Simulation summary

r²SCAN gives a Ga atom (bonded to 4 O; to 5 O without the defect; 2.31 Å from the defect) at interstitial H (charge -1; as a hydroxyl; nearest metals Ga at 2.3 Å, Ga at 2.5 Å, Zn at 2.8 Å, In at 2.9 Å and In at 3.0 Å) in amorphous form of InGaZnO$_4$ (remark: such values missed their lab check; a learned potential made the glass; it may ionize in a larger cell; metals trap two of the electrons, and in HSE06 such forms are almost never as stable as charge +1; includes a lasting rearrangement of the glass) a quadrupole coupling C_Q of ⁷¹Ga of 19.0 MHz and a field-gradient asymmetry η of 0.64.